DFT results

| Formula | Symmetry | Case | Method | Remark | Result |
|---|---|---|---|---|---|
| reaction WO(C$_{2}$H$_{5}$)Cl$_{3}$* + H* → WOCl$_{3}$* + C$_{2}$H$_{6}$* on the W(110) surface | - | - | rev-vdW-DF2 | this method missed its lab check; a lower path, on which other bonds change too, may exist; the barrier may be far too high, as the path may not begin at the reactant's lowest pose | barrier height from the separately adsorbed reactants 1.32 eV |
| tetragonal Al$_{2}$Cu | I4/mcm, No. 140 | random substitution of aluminum by titanium, 11.9 per 100 lattice sites, or 18% of the Al sites | LDA on PBEsol geometries | - | g(E$_{F}$), electronic density of states per atom at the Fermi level 0.52 states/(eV atom) |
| aniline adsorbed on α-quartz SiO2(0001) with 9.7 F per nm² | - | coverage 0.70 per nm², intact | r2SCAN+rVV10 | - | minimum N-Si distance between adsorbate N and surface Si 2.09 angstrom; shortest N-H···F hydrogen bond length, from adsorbate H to acceptor F 2.11 angstrom; largest change in C-N bond length on adsorption 0.053 angstrom; largest change in N-H bond length on adsorption 0.012 angstrom; largest C-C bond length change upon adsorption -0.011 angstrom |
| TaN | P-62m | I trapped at a vacancy of Ta, the lowest of the inequivalent Ta sites, I next to 3 N and 1 Ta, including the vacancy's formation, I taken from I2 gas, removed Ta referred to the pure element | RPBE on rescaled r2SCAN geometries | not checked against measurements | solution energy without ZPE correction 7.90 eV; heat of solution with the ZPE correction calculated in r2SCAN 7.92 eV |
| a parallel bilayer of WSi2N4 in AbBcBbA AbBcBbA stacking | - | at +4% biaxial strain, sites lettered from the bottom, anions in capitals | HSE06-D3(BJ) on r2SCAN+rVV10 geometries | not checked against measurements; sensitive to the layer spacing, which this method didn't relax | relative energy with respect to AbBcBbA BcCaCcB stacking 111.42 meV per unit cell |
| interstitial H near the interface of Al2O3 on In-terminated InAs(001) | - | 0.9 Å into the amorphous Al2O3 from interface 2, the lower cation-terminated (001) face of InAs against Al2O3, bonded to 1 O at charge +1, bonded to 1 Al at charge -1, Fermi level at the VBM of InAs, against H2 molecules | HISS | one site in one model; includes a wider rearrangement of the stack; not converged with the cell's size; not checked against measurements | formation energy of the defect with charge q = +1 -1.74 eV |
| tetragonal rutile SnO$_{2}$ | - | copper substitutional on tin, charge 0, spin 3/2, about C2v symmetry, nucleus: O with 1 Cu at 2.08 Å and 2 Sn at 2.22 Å, 2.08 Å from the atom with the most spin | PBEsol on HSE06 geometries | the ground state is unsure | Fermi contact hyperfine coupling a$_{iso}$ of ¹⁷O -23.0 MHz; axial component of the ¹⁷O hyperfine tensor, (A∥ − A$_{iso}$)/2 -16.6 MHz; ¹⁷O quadrupole coupling constant -0.99 MHz; spin density integrated over the atom's Voronoi cell 0.565 electrons |
| hexagonal Ru | P6$_{3}$/mmc, No. 194 | Ti-Cl complex (substitutional Ti and off-center substitutional Cl on two Ru sites), 96-site supercell | r2SCAN | - | Ti–Cl distance in the lowest-energy configuration found 2.30 angstrom |
| (111) surface of germanium with every outermost atom terminated by a single hydrogen atom | - | etch step (*Ge)GeH2F → *GeH + GeHF(g) (GeHF leaving), 1.25 nm² cell | HSE06-D3(BJ)//r2SCAN+rVV10 | r2SCAN+rVV10 missed its lab check on desorption | rxn energy (to sep. products) 1.84 eV |
| α-Al$_{2}$O$_{3}$ | - | nickel substitutional on aluminum, net spin 2 μB at charge -1 and 1 μB at charge -2 | HISS | the carrier changes its orbital on the way; such barriers missed their lab check, and real ones can be far lower | Marcus barrier for electron capture in charge state -1 0.01 eV |
| TiSi$_{2}$O$_{6}$ (amorphous) | - | one Cl2 molecule, at one cell's lowest site, centred 3.08 Å from the nearest atom of the undisturbed glass, closest contact Cl to Ti 2.97 Å | r2SCAN on r2SCAN+rVV10 geometries | not checked against measurements; a learned potential made the glass; for the intact gas, which may also react with the glass | insertion energy (from the gas phase, negative when bound) -0.28 eV |
| adsorbed Co(CH$_{2}$CHCH$_{2}$)(CO)$_{3}$ splitting into adsorbed Co(CH$_{2}$CHCH$_{2}$)(CO)$_{2}$ and adsorbed CO on the Si-terminated (111) facet of CoSi$_{2}$, precovered with 5.4 CH$_{3}$ nm⁻² | - | 1.49 nm² cell | optB88-vdW//rev-vdW-DF2 | the same calculation in rev-vdW-DF2 missed its lab check on clean surfaces' barriers; the surface itself rearranges; any barrier to entering the layer is left out; only an estimate, as no saddle converged | transition-state energy referenced to the vapor-phase reactant -0.73 eV |
| the gas-phase protolysis NiCl2 + CH3CH2OH → Ni(CH3CH2O)Cl + HCl | - | - | ωB97M-V//ωB97X-D3(BJ) | this method missed its lab check on transition metals' reaction enthalpies | enthalpy of reaction at 298 K 53.5 kJ mol⁻¹; reaction Gibbs energy Δ$_{r}$G at 100 °C and 1 bar 53.1 kJ mol⁻¹; reaction Gibbs energy Δ$_{r}$G at 200 °C and 1 bar 53.3 kJ mol⁻¹; reaction Gibbs energy Δ$_{r}$G at 300 °C and 1 bar 53.4 kJ mol⁻¹; reaction Gibbs energy Δ$_{r}$G at 400 °C and 1 bar 53.5 kJ mol⁻¹ |
| amorphous InGaO_x (In/Ga = 1/5) | - | O atom (bonded to 1 In and 2 Ga; 2.69 Å from the defect) at an O vacancy holding one H (charge +1; as H on metal; the missing O was bonded to 3 Ga; nearest metals Ga at 1.9 Å, Ga at 2.2 Å, Ga at 2.5 Å, Ga at 3.4 Å and Ga at 3.4 Å) | r2SCAN | such values missed their lab check; a learned potential made the glass; includes a lasting rearrangement of the glass | ¹⁷O quadrupolar coupling constant C_Q 3.53 MHz; EFG asymmetry parameter η 0.78 |
| cubic Ag | Fm-3m, No. 225 | one carbon atom captured by a single vacancy | r2SCAN | not checked against measurements; a site further from the vacancy may bind it more | log10 of the vacancy concentration per host atom required to trap 50% of the C at 100 °C -1.8; log10 of the vacancy concentration per host atom required to trap 50% of the C at 400 °C -1.4; log10 of the vacancy concentration per host atom required to trap 50% of the C at 800 °C -1.2 |
| Ge on Si's site near the interface of pseudomorphic Si0.75Ge0.25 on Si(001) | - | 3.4 Å into the Si from interface 1, at a site bonded to 4 Si | HSE06 | one site in one model | total spin magnetic moment (q = 0) 0.00 Bohr magnetons; d(Ge–Si), shortest bond of the Ge atom, q = 0 2.395 angstrom; IAO charge of the Ge atom, charge state 0 -0.09 e |
| (110) surface of molybdenum, initially bare, with 7.2 fluorine atoms added per square nanometer | - | recoil ejection of MoF from the surface, kick along the outward normal to the group MoF as a whole with ligands that it shared with its neighbours, which has 10 Mo-Mo, 1 Mo-F and 2 F-Mo bonds to the surface and whose Mo lies 1.40 Å below the highest atom, 0.84 nm² cell at 0 K, one trajectory after a recoil of 9.206 eV | r2SCAN molecular dynamics | - | normal kinetic energy of MoF at 14.59 fs 7.62 eV; normal kinetic energy of MoF at 30.01 fs 5.44 eV; normal kinetic energy of MoF at 47.19 fs 4.17 eV; normal kinetic energy of MoF at 65.82 fs 3.17 eV; normal kinetic energy of MoF at 90.7 fs 2.06 eV; normal kinetic energy of MoF at 120.12 fs 1.30 eV |
| amorphous GaZnO_x (Ga/Zn = 2/1) | - | O atom (bonded to 3 Ga; to 2 Ga and 1 Zn without the defect; 3.03 Å from the defect) at an O vacancy (charge +2; the missing O was bonded to 2 Ga and 1 Zn; nearest metals Ga at 1.9 Å, Ga at 2.2 Å, Zn at 2.5 Å, Ga at 3.4 Å and Ga at 3.5 Å) | r2SCAN | not checked against measurements; a learned potential made the glass; without the cell's charged background, about 0.2 eV higher per unit of positive charge; with the core hole its sign may differ | ΔE$_{B}$(O 1s, initial state) with respect to the pristine-film O average 0.17 eV; ΔE$_{B}$(O 1s, initial state) with respect to the same site in the defect-free cell 0.48 eV |
| wurtzite-phase ZnO(0001) ALD starting surface with 5.6 bridging hydroxyls (OH) per nm² | - | reaction OH* + HCOOH → O2CH* + H2O (surface group's replacement), 1.08 nm² cell | r2SCAN+rVV10 | not checked against measurements; the polar slab has an unscreened field; the product isn't quite the equation's | energy of the separated products relative to the separated reactants -0.99 eV; reaction energy ΔE, separated reactants → adsorbed products (before desorption) -2.17 eV; energy needed to release the adsorbed product into the gas phase 1.17 eV |
| beta-Si$_{3}$N$_{4}$ | - | carbon–carbon complex (C$_\text{Si}$–C$_\text{N}$), in its lowest form at each charge | DD-r2SCAN | not checked against measurements | defect relaxation volume in charge state -1 at E$_{F}$ = E$_{VBM}$ -1.4 Å3; charge-state -1 relaxation volume, Fermi level pinned to the conduction band edge -3.7 Å3; dE_f/dε_∥ ((001) biaxial strain, tension positive, charge state -1, E$_{F}$ = E$_{VBM}$) -81 meV/%; strain derivative of the defect formation energy for uniaxial stress along [100] (tensile strain positive), charge state -1, E$_{F}$ at the VBM, minimum over defect orientations -77 meV/%; formation energy change per unit tensile strain under [100] uniaxial stress, highest value over orientations, q = -1, E$_{F}$ at the valence band maximum 46 meV/% |
| solid Ga2(C6H14NO)2(Me)4 (C6H14NO has SMILES CC(C)N([O-])C(C)C) | - | molecular crystal, space group P-1, 1 formula unit per primitive cell, hypothetical packing copied from the Al analogue | rev-vdW-DF2 | - | density 1.369 g/cm3; Γ-point frequency of the lowest optical branch 40 cm^-1 |
| amorphous Ru$_{24}$W$_{36}$C$_{40}$ (a-Ru$_{24}$W$_{36}$C$_{40}$) | - | melt-quenched | r2SCAN on PBEsol geometries | some light atoms bonded to each other; not fully relaxed; a learned potential made the glass | approximate relative weight of Ru states in the projected DOS at E$_{F}$ 46 %; approximate relative weight of W states in the projected DOS at E$_{F}$ 47 %; approximate relative weight of C states in the projected DOS at E$_{F}$ 7 % |
| rutile TiO$_{2}$ | P4$_{2}$/mnm, No. 136 | ruthenium substitutional on titanium, charge 0, spin 1, about D2h symmetry, nucleus: O with 1 Ru at 1.95 Å and 2 Ti at 1.99 Å, 1.95 Å from the atom with the most spin, mean of 2 alike | HSE06 | - | ¹⁷O principal hyperfine coupling constant (smallest in magnitude) -1.62 MHz; ¹⁷O principal hyperfine coupling constant (middle by magnitude) 7.89 MHz; principal component of A(¹⁷O) with the largest absolute value -9.11 MHz; core-polarization contribution to the ¹⁷O isotropic hyperfine coupling constant 6.24 MHz |
| pristine Re(0001) | - | ordered monolayer of the amine C4H11N (R-NH2 → RNH2*, R = butyl), 5.08 molecules per nm², 1 per cell | BEEF-vdW on rev-vdW-DF2 geometries | this kind of calculation missed its lab check; such changes were mostly too negative | overlayer-induced change in work function ΔW -3.01 eV |